When an O atom (bonded to 2 Ga and 1 Zn; 3.86 Å from the defect) at interstitial H (charge +1; as a hydroxyl; nearest metals Ga at 2.4 Å, Ga at 2.6 Å, Ga at 2.6 Å, Ga at 2.8 Å and Ga at 3.4 Å) in a-Ga-Zn-O (cation ratio Ga:Zn = 5:1) is calculated with r²SCAN (remark: such values missed their lab check; a learned potential made the glass; includes a lasting rearrangement of the glass), the ¹⁷O C_Q is 3.58 MHz and the asymmetry parameter η of the electric field gradient tensor is 0.65.
We ran r2SCAN-D4//ωB97X-D3(BJ) on the CH2⁺ + CH⁻ channel in the electron-impact ion-pair dissociation of gas-phase C2H3 (parent molecule: vinyl radical) (remark: not checked against measurements) and found that its thermodynamic threshold (T = 0 K) is 16.19 eV.
We ran PBEsol on HSE06 geometries on interstitial N in diamond cubic Si (Fd-3m) (charge 0, spin 1/2, about Cs symmetry, nucleus: Si with 4 Si at 2.37 to 2.46 Å, 3.29 Å from the atom with the most spin) and found that its Voronoi spin population of the atom is 0.049 electrons.
When the reaction Hf-N + NH3 → Hf-NH2 + H-N of one molecule with one Hf-N bond in Hf2Si2O5N2 (amorphous) (at one 2.01 Å bond picked for a low transition state and for a low product, with the attacked Hf bonded to 4 O and 2 N, and the leaving N to 2 Si and 1 Hf at angles of 121° and 138° to the bond) is calculated with transition-state theory on r2SCAN+rVV10 (remark: not checked against measurements; a learned potential made the glass; other bonds change too; may be several orders of magnitude too high; the search is unsure in glasses with a metal; rough, as the saddle's unstable mode wasn't resolved; the attacked bond doesn't fully break; a higher saddle may lie on the way; no tunnelling or back reaction), the log10 of the reaction rate per bond in s⁻¹ at 25 °C, in equilibrium with the gas at 1 bar is -5.9.
When the reaction B-C + NH3 → B-NH2 + H-C of one molecule with one B-C bond in amorphous SiBCN with 8% H (modelled as Si28B24N54C8H10) (at one 1.62 Å bond picked as typical, with the attacked B bonded to 2 N and 1 C, and the leaving C to 3 B and 1 Si at angles of 104°, 113° and 133° to the bond) is calculated with PBE0-D3(BJ) on r2SCAN+rVV10 geometries (remark: the glass is a bond-switching model; this glass's gap and easiest reactions may be those of defects), the theoretical band gap Eg at Γ of the pristine host (no molecule present) is 4.09 eV, the theoretical cell bandgap at the Γ point with the molecule adjacent, prior to reaction is 4.46 eV, the theoretical zone-centre energy gap of the cell at the reaction's saddle point is 4.07 eV and the theoretical band gap Eg of the simulation cell (Γ point, product) is 4.05 eV.
We ran r2SCAN with a full core hole on an O atom (neighbours Ga at 1.82 Å (which has 4 O), In at 2.15 Å (6 O), In at 2.18 Å (5 O)) in reduced-density amorphous InGaZnO4 (ρ = 5.24 g cm⁻³) (undefected host, quenched structure no. 4, broadening width 1 eV, energies corrected to reproduce the experimental peak in ZnO) (remark: not checked against measurements; a learned potential made the glass) and found that its peak absorption cross section at the oxygen K edge (1st peak out of 3) is 1.09 Mb, its O K-edge XAS intensity at the top of peak 2 of 3 (as a cross section) is 0.78 Mb and its absolute height of the 3rd of 3 oxygen K-edge absorption peaks is 0.52 Mb.
We ran LAK on AuLa (Cmcm, No. 63) (r2SCAN-relaxed structure, a < c < b) and found that its ballistic conductance per unit area across the (111) plane is 0.475 ×10¹⁵ S/m².
We ran transition-state theory on r2SCAN+rVV10 on the reaction O-H* + Ru(tmm)(CO)3 → O-Ru(CO)3(tmm·H)* (Ru(tmm)(CO)3 = tricarbonyl(trimethylenemethane)ruthenium) at a full inhibitor layer of CF3COOH (bound by CF3COOH + OH* → C2O2F3* + H2O; 3.4 per nm²), less one molecule per cell, on amorphous SiO2 with 4.1 OH per 100 Å² of surface (in-plane cell area 1.45 nm², pressure of the gas 10 Pa) (remark: not checked against measurements; from a constrained structure, not a true saddle; one patch of a glass that a learned potential made; the product can fall back, so it assumes a further step that takes 1 s; the slab has a lower form; with estimated vibrations) and found that its log10 of the net rate per site in s⁻¹ at 150 °C, ignoring competing reactions is -12.3, its log10 of the net rate per site in s⁻¹ at 250 °C, ignoring competing reactions is -12.7 and its log10 of the net rate per site in s⁻¹ at 350 °C, ignoring competing reactions is -13.0.
We ran ωB97M-V/SMD//B3LYP-D4 with no outer waters on the aqueous conversion of [Fe(CH3N5)2(OH)2(H2O)2]⁺ (distorted octahedral, sextet, ligand bound by 2 ring N, protonated at ring N ×2) to [Fe(CH3N5)2(OH)2(H2O)]⁺ (trigonal bipyramidal, sextet, ligand bound by 2 ring N, protonated at ring N ×2) (balanced by liquid water; ligand, in any protonation state: 5-aminotetrazolate) (remark: not checked against measurements) and found that its standard Gibbs energy change (ΔG°, 25 °C) is 11.4 kJ mol⁻¹.
When the reaction Nb(CH3)3Cl2(g) + 3 SiH3N(CH3)2(g) → NbSi2(s) + 3 CH3NCH2(g) + SiCl2(g) + 9/2 H2(g) + 3 CH4(g) is calculated with ωB97M(2) with measured sublimation enthalpies and rev-vdW-DF2's formation energy of the solid (remark: the same calculation in ωB97M-V missed its lab check), the change in enthalpy on reaction, ΔH, at 298 K is 0.42 eV.
We ran rev-vdW-DF2 on Ti(N(CH3)2) adsorbed on Si/Ti-terminated C54-TiSi2(131) (axes a < b < c) and found that its shortest interfacial Ti–Si bond, adsorbate Ti to surface Si is 2.31 Å, its shortest bond between an Ti atom of the adsorbate and an Ti atom of the surface is 2.94 Å, its shortest interfacial C–Ti bond, adsorbate C to surface Ti is 2.57 Å, its shortest interfacial H–Ti bond, adsorbate H to surface Ti is 2.15 Å, its shortest interfacial N–Ti bond, adsorbate N to surface Ti is 2.16 Å and its d(Ti–N) in the adsorbate is 2.09 Å.
When Co substituting for B in c-boron nitride is calculated with r2SCAN with HSE06 band edges (remark: less sure for a partly filled d or f shell; the host's gap may be too narrow; this method missed its lab check), the (+2/+1) level relative to the valence band maximum is 0.62 eV, the (+2/+1) level's depth below the conduction band minimum is 5.17 eV, the (+1/0) level relative to the valence band maximum is 1.61 eV, the (+1/0) level's depth below the conduction band minimum is 4.18 eV, the (0/−1) level relative to the valence band maximum is 2.67 eV and the (0/−1) level's depth below the conduction band minimum is 3.12 eV.
When gaseous AlCl2(dmp)⁻ (doublet, anion of: dichloro(3-dimethylaminopropyl)aluminium) is calculated with ωB97X-D3(BJ) (remark: the ion is at best metastable), the shortest center-to-ligand Al-Cl distance is 2.248 Å, the longest Al(center)–Cl(ligand) distance is 2.262 Å, the Al–C distance (center to ligand) is 2.011 Å, the interatomic distance d(Al-N) is 2.608 Å, the smallest C–Al–Cl bond angle is 101 degrees and the largest carbon–aluminum–chlorine bond angle is 106 degrees.
When the complex stacking fault (CSF) on (111) in GaNi3 (Pm-3m, No. 221) (1/6[11-2] shift, after a sideways translation away from the ideal geometry) is calculated with LDA on r2SCAN geometries (remark: the same calculation in r2SCAN missed its lab check), the planar fault energy is 133 mJ/m².
When the reaction 1/2 O2(g) → O(surface) on initially bare diamond(100), with symmetric dimers (2×1), after adsorbing 4.0 O per nm² (1.01 nm² cell) is calculated with r2SCAN+rVV10 (remark: this method missed its lab check on metals; a rebuilt layer, which a real surface needn't reach; its electronic state is in doubt; r2SCAN+rVV10's magnetism here may be an artefact), the mean differential reaction energy over the range from zero to this coverage is -2.91 eV and the incremental reaction energy, averaged from 1.0 per nm² up to this coverage is -3.13 eV.
When ScNiGe (Pnma) (r2SCAN structure, axes b < a < c) is calculated with r2SCAN + SOC, the ballistic conductance per unit area across the (001) plane is 0.299 ×10¹⁵ S/m², the ballistic conductance per unit area across the (100) plane is 0.398 ×10¹⁵ S/m², the ballistic conductance per unit area across the (010) plane is 0.607 ×10¹⁵ S/m², the ballistic conductance per unit area across the (110) plane is 0.547 ×10¹⁵ S/m², the ballistic conductance per unit area across the (101) plane is 0.369 ×10¹⁵ S/m² and the ballistic conductance per unit area across the (011) plane is 0.552 ×10¹⁵ S/m².